1. amorphous Si<sub>3</sub>N<sub>4</sub> bearing 4.3 NH<sub>2</sub> groups and 4.3 NH groups per square nanometer, C atom (in C6MoO6; bonded to O and Mo; 2.2 Å above the adsorbate-free surface's top heavy atom; one of 4 alike) of reacted Mo(CO)6 (turned into C6H2MoNO6 (with NH2 from the slab, on Si)), surface concentration Γ = 0.86 nm⁻²: HSE06 ΔSCF on r2SCAN+rVV10 geometries (remark: not checked against measurements; one small patch, and a learned potential made the glass; the surface is metastable, as it has a lower form; other products may be lower) core-level C 1s binding-energy shift (relative to C bonded to O and Mo in gaseous hexacarbonylmolybdenum) -2.64 eV
2. trivalent Si center back-bonded to two Si atoms and one O atom near the Si(001)/HfSiO<sub>4</sub> interface, 0.6 Å into the Si from interface 2, the lower (001) face of Si against HfSiO4, total charge +1, reaction: Si-H + H on an anion → bare Si + H2: r2SCAN (remark: one path at one site in one model; the same calculation in HSE06 missed its lab check) TS energy vs. isolated DB⁰ + H<sub>2</sub>(g) + h⁺ at the Si VBM 0.14 eV, FS energy vs. bare neutral DB, H<sub>2</sub>(g) and a hole at the Si VB edge -0.04 eV
3. an O vacancy in amorphous Ga-Zn oxide (Ga:Zn = 1:2), 156-atom sample no. 3: HISS + transition-state theory with r2SCAN prefactors (remark: a learned potential made the glass; not checked against measurements; corrected for the glass's own relaxation) E<sub>a</sub> of defect diffusion in charge state +2, 100–400 °C 1.17 eV, log10 of the diffusion pre-exponential factor D<sub>0</sub> in cm²/s, charge state +2, 100 to 400 °C -1.8
4. the gas-phase dissociative electron attachment e⁻ + SO2Br2 → SOBr2⁻ + O: PBE0-D3(BJ)//ωB97X-D3(BJ) (remark: not checked against measurements) reaction threshold energy from thermochemistry at 0 K 1.19 eV
5. SOCl2 adsorbed on a free monolayer of MoS2, coverage 0.72 per nm², intact: ωB97M-V//r2SCAN+rVV10 (remark: not checked against measurements) adsorption energy E<sub>ads</sub> (negative = exothermic) -0.41 eV
6. reduced-density amorphous InGaZnO<sub>4</sub> (ρ = 5.53 g cm⁻³), Zn atom (bonded to 4 O at 1.95 to 2.01 Å), sample 6, generated by quenching, no defect introduced: LAK on r2SCAN geometries (remark: such values missed their lab check; a learned potential made the glass) ⁶⁷Zn C_Q 14.7 MHz
7. added Pb atom in a-SiCN:H (H content 39 at.%), E<sub>F</sub> = E<sub>CBM</sub> − E<sub>g</sub>/2: r2SCAN+rVV10 on r2SCAN geometries (remark: not checked against measurements; the glass is a bond-switching model; no lower charge was tried) equilibrium charge state 0.00 e
8. gaseous Cr(CO)5, name: pentacarbonylchromium: r2SCAN-D4//ωB97X-D3(BJ) (remark: a ground state's spin is unsure) adiabatic ionization potential 8.37 eV
9. SiO<sub>2</sub>/Al<sub>0.25</sub>Ga<sub>0.75</sub>N system (polar Al<sub>0.25</sub>Ga<sub>0.75</sub>N orientations), O atom (bonded to 1 Si at 1.64 Å and 2 Ga at 1.96 to 2.25 Å; 0.7 Å into the amorphous SiO2 from the interface at the metal face (0001) of Al0.25Ga0.75N) in a stack: HSE06 (remark: one small model of the interface) O IAO charge (ground state) -0.82 e
10. indium-doped ZrO<sub>2</sub> in the polar Pca2_1 phase, In on 12.5% of cation sites with compensating V_O on 3.12% of O sites, σ = 0, single SQS configuration, Zr<sub>28</sub>In<sub>4</sub>O<sub>62</sub>: r2SCAN ⟨ε^S⟩, static relative permittivity 26.9, static relative permittivity ε<sub>r</sub> along the long axis a at constant strain 21.6, static dielectric constant along b at fixed strain 26.2, static dielectric tensor component ε<sub>33</sub> at fixed strain, with 3 along the polar axis c 32.8
11. reaction SiClN(CH3)2* → N(CH3)2* + SiCl* on C54-TiSi2(111): non-spin-polarized r2SCAN+rVV10//rev-vdW-DF2 in VASP (remark: the same calculation in rev-vdW-DF2 missed its lab check; these minima needn't be the lowest) forward barrier height from the neighboring reactant-side minimum to the saddle point 0.002 eV, reverse activation barrier from the local minimum immediately after the transition state 0.726 eV
12. two-atom system of uncharged F and Rb in free space, lowest-lying state found, classical elastic scattering, repulsive part of the interaction, vs. relative kinetic energy: scalar-relativistic Hartree-Fock (remark: not checked against measurements) momentum-transfer cross section at 100 eV 2.80 Å², momentum-transfer cross section at 300 eV 1.67 Å², momentum-transfer cross section at 1000 eV 0.814 Å², momentum-transfer cross section at 3000 eV 0.363 Å²
13. two-atom system of uncharged Al and Ta in free space, state: lowest found, energy reference: free atoms: scalar-relativistic ωB97M-V (remark: not checked against measurements) pair interaction energy at an interatomic distance of 0.25 Å 8971.1 eV, pair interaction energy at an interatomic distance of 0.3 Å 5687.0 eV, pair interaction energy at an interatomic distance of 0.35 Å 3790.9 eV, pair interaction energy at an interatomic distance of 0.4 Å 2634.8 eV, pair interaction energy at an interatomic distance of 0.45 Å 1882.5 eV, pair interaction energy at an interatomic distance of 0.5 Å 1364.7 eV
14. tetragonal pentamolybdenum trisilicide in I4/mcm, antisite Si on the Mo sublattice (SiMo), Mo-16k site: PBEsol + defect scattering theory (remark: not checked against measurements) orientationally averaged specific residual resistivity (dilute limit) 40.5 μΩ cm per at.%
15. lanthanum- and cerium-doped Pca2_1 ZrO<sub>2</sub> with the two dopants on 6.25% and 3.12% of the cation sites respectively and 1.56% of the O sites vacant for charge compensation, σ = 0, single SQS configuration, Zr<sub>29</sub>La<sub>2</sub>CeO<sub>63</sub>: HSE06 (remark: not checked against measurements) average high-frequency dielectric constant ε<sub>∞</sub> 4.66
16. amorphous multicomponent oxide with In, Ga and Zn cations in a mole ratio of 2:1:1, O atom (bonded to 1 In and 4 Zn at 2.00 to 2.42 Å), sample 4, generated by quenching, no defect introduced: HSE06 on r2SCAN geometries (remark: such values missed their lab check; a learned potential made the glass) ¹⁷O quadrupole coupling constant (C_Q) 1.84 MHz
17. HfO<sub>2</sub> in the polar orthorhombic Pca2_1 phase, (111) film, equibiaxial strain -1%, single domain, long axis labelled 1, polarization axis labelled 3 with its sense taken from the fluorite parent: PBEsol (remark: not checked against measurements) piezoelectric strain coefficient d<sub>33</sub>,f of a clamped thin film, normal to the film plane -2.10 pm/V
18. H-covered AlN(10-10) at a coverage of 19.4 H atoms/nm², starting from the clean surface, reaction H(g) → H(surface), A = 0.93 nm² per surface cell: RPBE//r2SCAN+rVV10 (remark: not checked against measurements; a rebuilt layer, which a real surface needn't reach) average reaction energy from zero to this coverage -2.56 eV
19. rock-salt LuS in Fm-3m: PBEsol (remark: not checked against measurements) ballistic conductance per unit area across the (001) plane 0.754 ×10¹⁵ S/m², ballistic conductance per unit area across the (110) plane 0.838 ×10¹⁵ S/m², ballistic conductance per unit area across the (111) plane 0.869 ×10¹⁵ S/m², mean ballistic G/A, averaged over all planes 0.824 ×10¹⁵ S/m²
20. atomic I adsorbed on Sc/Si-terminated ScSi(010) (axes c < a < b): optB88-vdW//rev-vdW-DF2 (remark: the same calculation in rev-vdW-DF2 missed its lab check; the program warned about an electronic state) E<sub>ads</sub> (negative if bound) -3.90 eV, formation energy relative to HI(g) and H<sub>2</sub>(g) -2.83 eV
21. alpha-quartz silicon dioxide, substitutional Pt impurity at the Si site (PtSi), M<sub>tot</sub> = 1 μ_B at q = -3, M<sub>tot</sub> = 0 μ_B at q = -4: r2SCAN (remark: one charge is never the lowest (negative U); an unsure charge correction; such values missed their lab check) E(q = -3, R<sub>eq</sub> of q = -4) − E(q = -3, R<sub>eq</sub> of q = -3) 1.28 eV, S<sub>HR</sub> in charge state -3, from the geometry of charge state -4 36, effective phonon energy ħΩ in charge state -3, along the -3/-4 configuration coordinate 28 meV, E(q = -4, R<sub>eq</sub> of q = -3) − E(q = -4, R<sub>eq</sub> of q = -4) 1.26 eV, S<sub>HR</sub> in charge state -4, from the geometry of charge state -3 50, effective phonon energy ħΩ in charge state -4, along the -3/-4 configuration coordinate 20 meV
22. S in place of one Si atom 2.5 Å below the Ni/Si-terminated NiSi(111) surface, axes b < a < c: r2SCAN+rVV10 on rescaled rev-vdW-DF2 geometries (remark: the same calculation in rev-vdW-DF2 missed its lab check on pure metals) S_Si defect formation energy with chemical potentials from gas-phase H<sub>2</sub>S minus H<sub>2</sub> for S and the elemental solid for Si 1.00 eV, segregation energy relative to the equivalent site 4.9 Å below the surface (negative if this site is favored) -0.01 eV
23. amorphous Ga-Zn oxide (Ga:Zn = 2:1), O atom (bonded to 2 Ga and 1 Zn; 3.89 Å from the defect) at interstitial H (charge +1; as a hydroxyl; nearest metals Ga at 2.2 Å, Ga at 2.3 Å, Ga at 2.6 Å, Ga at 2.8 Å and Ga at 3.4 Å): r2SCAN (remark: not checked against measurements; a learned potential made the glass; without the cell's charged background, about 0.2 eV higher per unit of positive charge; with the core hole its sign may differ) initial-state ΔBE(O 1s) vs. the O mean in the defect-free film -0.06 eV, ΔE<sub>B</sub>(O 1s, initial state) with respect to the same site in the defect-free cell -0.01 eV
24. Ta in fcc Cu at the Σ = 11 symmetric tilt boundary, GB plane (113), rotation axis [1-10], 0.85 nm² per solute atom: RPBE (remark: the same calculation in r2SCAN missed its lab check) energy change on moving the solute from a substitutional site in bulk Cu to the most stable segregation site -0.21 eV